Calculated properties

We ran DFT-LDA on PtNi6Ge in P-6m2, no. 187 (no spin) (remark: doubtful: it includes the strain energy of another functional's geometry) and found that its total energy relative to the FM-initialised calculation is 0.29 meV per Ni atom.
When LaNi2S4 in I4_1/a, no. 88 (spins alternating (110) planes) is calculated with DFT (PBEsol) (remark: doubtful: the cells may differ in a second way, such as a distortion that only some of them made, so their differences needn't come from the stated change), the total energy relative to the FM-initialised calculation is -22.41 meV per Ni atom.
We ran HSE06 hybrid DFT on CsRbCdNiF6 in F-43m, no. 216 (spins alternating (111) planes) (remark: doubtful: it includes the strain energy of another functional's geometry) and found that its total energy relative to the FM-initialised calculation is -1.40 meV per Ni atom.
We ran BEEF-vdW on Pt7Ni3 in C2/m (spins alternating (010) planes) (remark: doubtful: it includes the strain energy of another functional's geometry) and found that its total energy relative to the FM-initialised calculation is 19.32 meV per Ni atom.
When NiPtAuZn in P4/mmm, no. 123 (no spin) is calculated with PBEsol+SOC (remark: doubtful: it includes the strain energy of another functional's geometry), the total energy relative to the FM-initialised calculation is -4.03 meV per Ni atom.
We ran DFT-LDA on Ni2Pd8Ga in C2/m (no spin) (remark: doubtful: it includes the strain energy of another functional's geometry) and found that its total energy relative to the FM-initialised calculation is 22.05 meV per Ni atom.
We ran HSE06 hybrid DFT on Pd2Ni in I4/mmm, no. 139 (spins alternating (110) planes) (remark: doubtful: it includes the strain energy of another functional's geometry) and found that its total energy relative to the FM-initialised calculation is 122.6 meV per Ni atom.
When Rb3NiO2 in P4_2/mnm, no. 136 (no spin) is calculated with MS-B86bl (remark: doubtful: it includes the strain energy of another functional's geometry), the total energy relative to the FM-initialised calculation is 563.5 meV per Ni atom.
We ran r2SCAN-L on Rb2LiNiF6 in Fm-3m (spins alternating (001) planes) (remark: doubtful: it includes the strain energy of another functional's geometry) and found that its total energy relative to the FM-initialised calculation is -80.23 meV per Ni atom.
We ran HSE06 hybrid DFT on HfTaNb2Ni4Si8 in I4mm, no. 107 (no spin) (remark: doubtful: it includes the strain energy of another functional's geometry) and found that its total energy relative to the FM-initialised calculation is 154.5 meV per Ni atom.
When Ag2NiGeSe4 in I-4, no. 82 (spins alternating (110) planes) is calculated with r2SCAN meta-GGA (remark: doubtful: it includes the strain energy of another functional's geometry), the total energy relative to the FM-initialised calculation is 2.01 meV per Ni atom.
When Pt4Ni3Sn in I4/mmm, no. 139 (spins alternating (100) planes) is calculated with HSE06 hybrid DFT (remark: doubtful: it includes the strain energy of another functional's geometry), the total energy relative to the FM-initialised calculation is 93.61 meV per Ni atom.